Computed values

Crystal, System, Functional, Remark, "EB(Te 3d) − EB(Te 3d, perfect crystal) [eV]"
CdTe (cadmium telluride), "Na(Cd)–Cl(Te), charge 0, atom: Te with 3 Cd at 2.79 to 2.81 Å and 1 Na at 3.04 Å, 3.0 Å from the defect", HSE06 ΔSCF on r2SCAN geometries, "such values missed their lab check, which had only other elements", -0.39